DFT results

We ran LAK on hexagonal SrAl2P2 [P6_3/mmc, no. 194] and found that its onset of the high-absorption region (α ≥ 10/μm) is 2.322 eV, its reflectance R at λ = 589 nm is 31.43 %, its index of refraction n for 589 nm light is 3.534, its extinction coefficient at 589 nm is 0.239, its index of refraction n for 193 nm light is 1.505 and its extinction coefficient at 193 nm is 2.548.

We ran HSE06 on cubic MgZnC [P-43m, no. 215] and found that its onset of the high-absorption region (α ≥ 10/μm) is 3.075 eV, its reflectance R at λ = 589 nm is 26.54 %, its index of refraction n for 589 nm light is 3.114, its extinction coefficient at 589 nm is 0.173, its index of refraction n for 193 nm light is 2.508 and its extinction coefficient at 193 nm is 1.713.

We ran r2SCAN on Ga2AlB2N5 [Imm2] (+1.8% shear strain between [010] and [001]) and found that its onset of the high-absorption region (α ≥ 10/μm) is 4.948 eV, its reflectance R at λ = 589 nm is 15.03 %, its index of refraction n for 589 nm light is 2.267, its extinction coefficient at 589 nm is 0.000, its index of refraction n for 193 nm light is 2.794 and its extinction coefficient at 193 nm is 0.494.

Experimentally, Li3N (P6/mmm) has a refractive index of 2.12 (at 589 nm, only one index listed). We ran HSE06 on alpha-lithium nitride and found that its onset of the high-absorption region (α ≥ 10/μm) is 2.840 eV, its reflectance R at λ = 589 nm is 16.41 %, its index of refraction n for 589 nm light is 2.362, its extinction coefficient at 589 nm is 0.001, its index of refraction n for 193 nm light is 0.959 and its extinction coefficient at 193 nm is 0.640.

In experiments on KCN (cubic, Fm-3m) at ambient pressure, the refractive index is 1.41 (at 589 nm). When monoclinic potassium cyanide [Cc, no. 9] (at 1.5 GPa) is calculated with PBEsol, the onset of the high-absorption region (α ≥ 10/μm) is 6.103 eV, the reflectance R at λ = 589 nm is 5.537 %, the index of refraction n for 589 nm light is 1.615, the extinction coefficient at 589 nm is 0.000, the index of refraction n for 193 nm light is 2.067 and the extinction coefficient at 193 nm is 0.260.

We ran SCAN0 on trigonal MgGa2SnO6 [P-3m1, no. 164] and found that its onset of the high-absorption region (α ≥ 10/μm) is 5.794 eV, its reflectance R at λ = 589 nm is 8.163 %, its index of refraction n for 589 nm light is 1.800, its extinction coefficient at 589 nm is 0.000, its index of refraction n for 193 nm light is 1.952 and its extinction coefficient at 193 nm is 0.193.

We ran PBEsol on cubic ordered Al0.75In0.25N [Pm-3m, no. 221] and found that its onset of the high-absorption region (α ≥ 10/μm) is 4.255 eV, its reflectance R at λ = 589 nm is 19.57 %, its index of refraction n for 589 nm light is 2.587, its extinction coefficient at 589 nm is 0.000, its index of refraction n for 193 nm light is 3.503 and its extinction coefficient at 193 nm is 1.413.

We ran GW (G0W0@r2SCAN) on orthorhombic Pb2SnTi3O9 [Cmmm, no. 65] and found that its onset of the high-absorption region (α ≥ 10/μm) is 4.058 eV, its reflectance R at λ = 589 nm is 21.18 %, its index of refraction n for 589 nm light is 2.705, its extinction coefficient at 589 nm is 0.000, its index of refraction n for 193 nm light is 2.714 and its extinction coefficient at 193 nm is 1.753.

We ran evGW0@PBEsol on tetragonal Ge2SiN4 [I-42d, no. 122] (+2% strain along [001], no Poisson relaxation) and found that its onset of the high-absorption region (α ≥ 10/μm) is 5.818 eV, its reflectance R at λ = 589 nm is 13.12 %, its index of refraction n for 589 nm light is 2.136, its extinction coefficient at 589 nm is 0.000, its index of refraction n for 193 nm light is 2.632 and its extinction coefficient at 193 nm is 0.241.

When monoclinic Ca2HgO2I2 [C2/m, no. 12] is calculated with HLE17, the onset of the high-absorption region (α ≥ 10/μm) is 3.691 eV, the reflectance R at λ = 589 nm is 13.14 %, the index of refraction n for 589 nm light is 2.137, the extinction coefficient at 589 nm is 0.000, the index of refraction n for 193 nm light is 1.816 and the extinction coefficient at 193 nm is 1.658.

When monoclinic PbN3Cl [P2_1/m, no. 11] is calculated with MS1, the onset of the high-absorption region (α ≥ 10/μm) is 3.195 eV, the reflectance R at λ = 589 nm is 18.65 %, the index of refraction n for 589 nm light is 2.520, the extinction coefficient at 589 nm is 0.000, the index of refraction n for 193 nm light is 1.753 and the extinction coefficient at 193 nm is 1.642.

When hexagonal HgSnSeTe [P6_3mc, no. 186] is calculated with N12-SX, the onset of the high-absorption region (α ≥ 10/μm) is 1.743 eV, the reflectance R at λ = 589 nm is 36.43 %, the index of refraction n for 589 nm light is 3.713, the extinction coefficient at 589 nm is 1.072, the index of refraction n for 193 nm light is 1.403 and the extinction coefficient at 193 nm is 2.155.

Experiment gives unstrained MoO3 (Pnma) a refractive index of 2.3. We ran HSE06 on molybdenum trioxide-II [P2_1/m, no. 11] (biaxial ε∥ = -1.5%, (001) plane) and found that its onset of the high-absorption region (α ≥ 10/μm) is 4.172 eV, its reflectance R at λ = 589 nm is 17.62 %, its index of refraction n for 589 nm light is 2.447, its extinction coefficient at 589 nm is 0.000, its index of refraction n for 193 nm light is 1.910 and its extinction coefficient at 193 nm is 1.739.

We ran DSH on orthorhombic PbMgSe2 [Pmmn, no. 59] (remark: doubtful) and found that its onset of the high-absorption region (α ≥ 10/μm) is 2.220 eV and its extinction coefficient at 589 nm is 0.088.

When rhombohedral MgGa2HfO6 [R3, no. 146] is calculated with r2SCAN0, the onset of the high-absorption region (α ≥ 10/μm) is 7.143 eV, the reflectance R at λ = 589 nm is 8.759 %, the index of refraction n for 589 nm light is 1.841, the extinction coefficient at 589 nm is 0.000, the index of refraction n for 193 nm light is 2.141 and the extinction coefficient at 193 nm is 0.000.

We ran HSE06 on monoclinic ordered Cd0.625Mg0.375S0.875Te0.125 [Cm, no. 8] and found that its onset of the high-absorption region (α ≥ 10/μm) is 4.046 eV, its reflectance R at λ = 589 nm is 15.08 %, its index of refraction n for 589 nm light is 2.270, its extinction coefficient at 589 nm is 0.000, its index of refraction n for 193 nm light is 2.420 and its extinction coefficient at 193 nm is 1.309.

We ran r2SCAN on cubic K2CaPbBr6 [Fm-3m, no. 225] and found that its onset of the high-absorption region (α ≥ 10/μm) is 4.473 eV, its reflectance R at λ = 589 nm is 9.183 %, its index of refraction n for 589 nm light is 1.870, its extinction coefficient at 589 nm is 0.000, its index of refraction n for 193 nm light is 1.795 and its extinction coefficient at 193 nm is 1.419.

We ran r2SCAN on orthorhombic yttrium scandate [Pnma, no. 62] (-1% uniaxial deformation along [001]) and found that its onset of the high-absorption region (α ≥ 10/μm) is 5.448 eV, its reflectance R at λ = 589 nm is 12.90 %, its index of refraction n for 589 nm light is 2.121, its extinction coefficient at 589 nm is 0.000, its index of refraction n for 193 nm light is 2.854 and its extinction coefficient at 193 nm is 0.987.

When rhombohedral ordered Cs0.5Li0.5O4Br0.5Cl0.5 [R3m, no. 160] is calculated with HSE06, the onset of the high-absorption region (α ≥ 10/μm) is 7.047 eV, the reflectance R at λ = 589 nm is 4.948 %, the index of refraction n for 589 nm light is 1.572, the extinction coefficient at 589 nm is 0.000, the index of refraction n for 193 nm light is 1.781 and the extinction coefficient at 193 nm is 0.007.

We ran r2SCAN+rVV10 on orthorhombic carbon diselenide [Cmce, no. 64] and found that its onset of the high-absorption region (α ≥ 10/μm) is 2.515 eV, its reflectance R at λ = 589 nm is 25.58 %, its index of refraction n for 589 nm light is 3.046, its extinction coefficient at 589 nm is 0.002, its index of refraction n for 193 nm light is 1.355 and its extinction coefficient at 193 nm is 0.517.

We ran HSE06 on monoclinic ordered AgCNTe0.75S0.25 [Pm, no. 6] (biaxial ε∥ = +1.5%, (001) plane) and found that its onset of the high-absorption region (α ≥ 10/μm) is 3.427 eV, its reflectance R at λ = 589 nm is 14.17 %, its index of refraction n for 589 nm light is 2.207, its index of refraction n for 193 nm light is 1.570 and its extinction coefficient at 193 nm is 1.373.

We ran r2SCAN on trigonal BaZrV2O8 [P-3m1, no. 164] and found that its onset of the high-absorption region (α ≥ 10/μm) is 3.909 eV, its reflectance R at λ = 589 nm is 12.94 %, its index of refraction n for 589 nm light is 2.123 and its index of refraction n for 193 nm light is 1.795.

When PbS (Fm-3m) at ambient pressure is measured, the refractive index is 4.01 (at 10000 nm). When orthorhombic lead sulfide [Cmcm, no. 63] (at 2 GPa) is calculated with HSE06, the onset of the high-absorption region (α ≥ 10/μm) is 2.211 eV, the reflectance R at λ = 589 nm is 40.53 %, the index of refraction n for 589 nm light is 4.480, the index of refraction n for 193 nm light is 1.243 and the extinction coefficient at 193 nm is 2.165.

When orthorhombic Au2CdSiSe4 [Pmn2_1, no. 31] is calculated with GW (G0W0@HSE06), the onset of the high-absorption region (α ≥ 10/μm) is 3.167 eV, the reflectance R at λ = 589 nm is 24.11 %, the index of refraction n for 589 nm light is 2.930, the extinction coefficient at 589 nm is 0.000, the index of refraction n for 193 nm light is 2.131 and the extinction coefficient at 193 nm is 1.752.

We ran HSE06 on rhombohedral potassium hexafluoroosmate(V) [R-3, no. 148] and found that its onset of the high-absorption region (α ≥ 10/μm) is 6.550 eV, its reflectance R at λ = 589 nm is 4.566 %, its index of refraction n for 589 nm light is 1.544, its extinction coefficient at 589 nm is 0.000, its index of refraction n for 193 nm light is 2.071 and its extinction coefficient at 193 nm is 0.077.

When cubic Ba2MgSeO6 [Fm-3m, no. 225] is calculated with GW (G0W0@r2SCAN), the onset of the high-absorption region (α ≥ 10/μm) is 5.120 eV, the reflectance R at λ = 589 nm is 10.48 %, the index of refraction n for 589 nm light is 1.958, the extinction coefficient at 589 nm is 0.000, the index of refraction n for 193 nm light is 2.034 and the extinction coefficient at 193 nm is 0.173.

We ran HSE06 on rhombohedral HfTiFe3Sb2 [R3m, no. 160] and found that its onset of the high-absorption region (α ≥ 10/μm) is 2.057 eV, its reflectance R at λ = 589 nm is 50.70 %, its index of refraction n for 589 nm light is 5.870, its index of refraction n for 193 nm light is 1.963 and its extinction coefficient at 193 nm is 2.134.

In experiments on PbTiO3 (P4mm), the refractive index is 2.6977 (at 589 nm). When cubic lead titanate is calculated with LDA, the onset of the high-absorption region (α ≥ 10/μm) is 2.559 eV, the reflectance R at λ = 589 nm is 30.29 %, the index of refraction n for 589 nm light is 3.448, the extinction coefficient at 589 nm is 0.029, the index of refraction n for 193 nm light is 2.345 and the extinction coefficient at 193 nm is 2.354.

We ran HSE12 on monoclinic Cu2CdSiSe2Te2 [C2, no. 5] (in the unit cell of Cu2CdSiS2Te2) and found that its onset of the high-absorption region (α ≥ 10/μm) is 2.851 eV, its reflectance R at λ = 589 nm is 27.52 %, its index of refraction n for 589 nm light is 3.200, its extinction coefficient at 589 nm is 0.137, its index of refraction n for 193 nm light is 2.242 and its extinction coefficient at 193 nm is 1.977.

When monoclinic InNbP2O8 [C2/m, no. 12] is calculated with r2SCAN, the onset of the high-absorption region (α ≥ 10/μm) is 3.652 eV, the reflectance R at λ = 589 nm is 12.54 %, the index of refraction n for 589 nm light is 2.096, the extinction coefficient at 589 nm is 0.016, the index of refraction n for 193 nm light is 1.591 and the extinction coefficient at 193 nm is 1.041.

When Cd2As2O7 [P-1] is calculated with r2SCAN-L, the onset of the high-absorption region (α ≥ 10/μm) is 3.909 eV, the reflectance R at λ = 589 nm is 11.36 %, the index of refraction n for 589 nm light is 2.017, the extinction coefficient at 589 nm is 0.001, the index of refraction n for 193 nm light is 1.902 and the extinction coefficient at 193 nm is 0.663.

When orthorhombic CaBF5 [Pmn2_1, no. 31] is calculated with HSE12, the onset of the high-absorption region (α ≥ 10/μm) is 11.19 eV, the reflectance R at λ = 589 nm is 2.760 %, the index of refraction n for 589 nm light is 1.398, the extinction coefficient at 589 nm is 0.000, the index of refraction n for 193 nm light is 1.447 and the extinction coefficient at 193 nm is 0.000.